DFT results

Within HSE06-D3(BJ)//r2SCAN+rVV10, the reaction MoCl5 → MoCl4* + Cl* at a full inhibitor layer of (dimethylamino)trimethylsilane (bound by SiMe3(NMe2) + H* → SiC3H9* + C2H7N; 2.8 per nm²) on hydroxylated wurtzite ZnO(0001), with 5.6 bridging OH per nm² (1.44 nm² cell) (remark: not checked against measurements; in the adsorbed product the ligand only bridges to the surface; the polar slab has an unscreened field) is found to have an energy of the adsorbed products relative to the separated reactants of -0.68 eV.
Within rev-vdW-DF2//r2SCAN+rVV10, the reaction MoCl5 → MoCl4* + Cl* at a full inhibitor layer of butanethiol (bound by BuSH → C4H9S* + ½ H2; 6.5 per nm²) on NiAl (110), bare (0.92 nm² supercell) (remark: not checked against measurements; a surface atom is drawn up, over an unknown barrier; the inhibitors move aside, over an unknown barrier) is found to have an energy of the adsorbed products relative to the separated reactants of 0.76 eV.
Bis(ethylbenzene)molybdenum adsorbed on TiN(111) surface with a full O monolayer at bulk-continuation N sites, one in three O present as O-H (10 Pa gas pressure, 1.62 nm² cell) was studied in transition-state theory on r2SCAN+rVV10 (remark: not checked against measurements), where its log10 of the equilibrium fractional coverage by the intact molecule at 250 °C, ignoring reactions equals -2.6.
The reaction [C4H9S]* + Hf(MeCp)2Me2 → Me* + [C4H9S]Hf(MeCp)2Me (Hf(MeCp)2Me2 = dimethylbis(methylcyclopentadienyl)hafnium) at a full inhibitor layer of butanethiol (bound by BuSH → C4H9S* + ½ H2; 5.7 per nm²), less one molecule per cell, on clean (0001) surface of ruthenium (10 Pa gas pressure, 1.57 nm² cell) was studied in transition-state theory on optB88-vdW//r2SCAN+rVV10 (remark: not checked against measurements; from a constrained structure, not a true saddle; the final products' energy is unknown; with estimated vibrations), where its log10 of the net rate per site in s⁻¹ at 150 °C, ignoring competing reactions equals -45.9, its log10 of the net rate per site in s⁻¹ at 250 °C, ignoring competing reactions equals -37.7 and its log10 of the net rate per site in s⁻¹ at 350 °C, ignoring competing reactions equals -32.0.
Within transition-state theory on rev-vdW-DF2//r2SCAN+rVV10, MoCl5 adsorbed on a full inhibitor layer of butanethiol (bound by BuSH → C4H9S* + ½ H2; 5.4 per nm²) on clean (111) surface of platinum (1.67 nm² supercell) (remark: not checked against measurements; each molecule is taken to wait as the bound ion; the adsorbed precursor is ionized, so this holds only at about one per cell; with estimated vibrations) is found to have an Arrhenius activation energy of molecular desorption at 400 °C of 0.97 eV, a log10 of the rate constant for non-dissociative desorption in s⁻¹ at 250 °C of 7.5, a log10 of the rate constant for non-dissociative desorption in s⁻¹ at 400 °C of 9.6 and a log10 of the rate constant for non-dissociative desorption in s⁻¹ at 550 °C of 10.9.
Within rev-vdW-DF2//r2SCAN+rVV10, the reaction Cl* + HfCp(NMe2)3 → NMe2* + Hf(C5H5)Cl(NMe2)2 (HfCp(NMe2)3 = (cyclopentadienyl)tris(dimethylamido)hafnium) on surface-chlorinated (-111)-oriented monoclinic HfO<sub>2</sub> carrying 2.3 terminally bound and 6.9 bridge-bonded Cl per nm² (1.31 nm² supercell) (remark: not checked against measurements; includes the strain of a crowded layer) is found to have an energy of the adsorbed products relative to the separated reactants of -0.62 eV, a ΔE<sub>rxn</sub> (separated reactants → separated products) of 0.03 eV and a product desorption energy of 0.65 eV.
Within transition-state theory on rev-vdW-DF2//r2SCAN+rVV10, the reaction C4H3S* + H2O → thiophene + OH* at a full inhibitor layer of thiophene (bound by thiophene → C4H3S* + ½ H2; 4.7 per nm²) on clean (111) surface of copper (10 Pa gas pressure, 1.48 nm² cell) (remark: r2SCAN+rVV10 missed its lab check on layers' densities and losses; the reference surface relaxed to a lower form; the surface rearranged as it relaxed) is found to have an Arrhenius activation energy for desorption of the gaseous product at 250 °C of 0.43 eV and a log10[k<sub>des</sub>(product) (s⁻¹)] at 250 °C of 11.6.
(cyclopentadienyl)tris(dimethylamido)hafnium adsorbed on a full inhibitor layer of hexanethiol (bound by HexSH → C6H13S* + ½ H2; 6.1 per nm²) on clean (110) surface of tungsten (1.48 nm² supercell) was studied in transition-state theory on optB88-vdW//r2SCAN+rVV10 (remark: not checked against measurements; with estimated vibrations), where its log10 of the rate constant for non-dissociative desorption in s⁻¹ at 150 °C equals 11.3 and its log10 of the rate constant for non-dissociative desorption in s⁻¹ at 250 °C equals 12.8.